Q: What does DFT (PBEsol) give for Nb$_{4}$AlSn (I422)?
A: The C33 is 249.6 GPa, the C44 is 74.04 GPa, the Poisson's ratio ν$_{H}$ in the Hill approximation is 0.326, the longitudinal acoustic velocity (polycrystalline average) is 5.614 km/s, the polycrystalline transverse sound velocity is 2.851 km/s and the Debye temperature from elastic wave velocities is 362.0 K.

Task: estimate the DFT (PBEsol) result for Ta2MnAu9 (P4/mmm).
Answer: DOS spin polarization near E$_{F}$ -14.91 % and maximum local spin moment 4.245 μ_B

Q: What does WC give for Ti6InBi (Pm-3)?
A: The D(E) averaged from about 0.2 eV below to about 0.2 eV above E$_{F}$ is 1.684 states/eV per atom.

Q: What does r2SCAN-L give for NiIn4Ag (P4/mmm)?
A: The D(E) averaged from about 0.2 eV below to about 0.2 eV above E$_{F}$ is 0.423 states/eV per atom.

Task: estimate the hybrid DFT (HSE06) result for BaPdZn3 (Pm-3m) (at 4 GPa).
Answer: D(E) averaged from about 0.2 eV below to about 0.2 eV above E$_{F}$ 0.335 states/eV per atom

Task: estimate the HISS result for Zr$_{2}$AuNiCu$_{2}$In$_{2}$ (P-4m2).
Answer: D(E) averaged from about 0.2 eV below to about 0.2 eV above E$_{F}$ 0.184 states/eV per atom

Q: What does rSCAN give for vanadium(IV) sulfide (VS$_{2}$) (P4$_{2}$/mnm) (+2.25% shear, axes [001] and [110])?
A: The calculated band gap is 0.00 eV.

Q: What does DFT (PBEsol) give for zircon-type scandium orthovanadate (I4$_{1}$/amd) (-1.5% isotropic strain within the (110) plane)?
A: The elastic strain energy is 3.759 meV atom⁻¹ and the half-trace of the in-plane stress tensor (compression negative) is -3.376 GPa.

Q: What does HSE06+D3 give for Zn$_{3}$SiS$_{2}$F$_{6}$ (P-3m1)?
A: The unit-cell edge length a is 7.110 Å, the c-axis lattice parameter is 4.453 Å, the crystallographic density D$_{x}$ is 3.426 g/cm3 and the average nearest-neighbor distance is 1.897 Å.

Q: What does DFT (r2SCAN) give for CHP$_{5}$O$_{3}$ (Cc)?
A: The calculated band gap is 1.01 eV.

Q: What does vdW-DF3-opt2 give for CdHgSe$_{2}$ (I-42d)?
A: The calculated band gap is 0.00 eV.

Task: estimate the CHGNet 0.3.0 (machine-learned potential) result for NiVO$_{4}$ (Imma) (+2.4% biaxial strain parallel to (001), zero out-of-plane strain).
Answer: elastic strain energy 8.474 meV atom⁻¹ and half-trace of the in-plane stress tensor (compression negative) 5.535 GPa

Q: What does optPBE-vdW give for AuSr8N4 (R-3m)?
A: The D(E) averaged from about 0.4 eV below to about 0.4 eV above E$_{F}$ is 0.271 states/eV per atom.

Q: What does DFT (PBEsol) give for PtTeO (P4/mmm)?
A: The crystallographic density D$_{x}$ is 11.03 g/cm3, the average nearest-neighbor distance is 2.346 Å, the unit-cell edge length a is 3.093 Å, the c-axis lattice parameter is 5.329 Å and the mean distance between the platinum site and the 4 closest atoms is 2.187 Å.

Task: estimate the DFT (r2SCAN) result for VIr4Ni3 (I4/mmm).
Answer: C33 383.2 GPa, C44 185.7 GPa, Poisson's ratio ν$_{H}$ in the Hill approximation 0.292, longitudinal acoustic velocity (polycrystalline average) 5.494 km/s, polycrystalline transverse sound velocity 2.979 km/s and Debye temperature from elastic wave velocities 424.3 K

Q: What does DFT (r2SCAN) give for Fe$_{2}$Ni$_{7}$ (P-62m)?
A: The net magnetic moment μ is 1.16 μB/atom.